First-principles data

fluorine incorporated in place of oxygen in an amorphous oxide of In, Ga and Zn in the atomic ratio 1:3:2, parent site O, CN = 4: Ga (1.89 Å), Zn (1.99, 1.99, 2.00 Å); DD-PBE0 (remark: a learned potential made the glass; not checked against measurements; one site in one model; one of its charges may have a lower form; the ion has left its site, so it's more like an interstitial near a neutral vacancy; includes a lasting rearrangement of the glass); (+/-) CTL below the CBM -0.28 eV
GeSi3 (space group P-4m2), F on Ge's site, an ordered alloy; HSE06 (remark: this method missed its lab check); (+/0) CTL below the CBM 0.62 eV
substrate-free 1L h-BN with one adsorbed Zr atom; dielectric-dependent range-separated hybrid r2SCAN (remark: the conduction band edge is a weakly bound state; such values missed their lab check); (+/0) CTL below the CBM 3.99 eV
oxygen interstitial (O_i) in a-In-Ga-Zn-O with In:Ga:Zn = 2:1:1, site hosting a peroxo group at defect charge 0, one O having Ga and In neighbors at 2.01 and 2.18 Å respectively, its partner three In at 2.20, 2.21 and 2.60 Å; r2SCAN (remark: a learned potential made the glass; not checked against measurements, and a related check on crystals missed; a single hole may be bound too weakly; one site in one model; includes a lasting rearrangement of the glass); (-/2-) CTL below the CBM 1.00 eV; (-/2-) CTL above the VBM 0.39 eV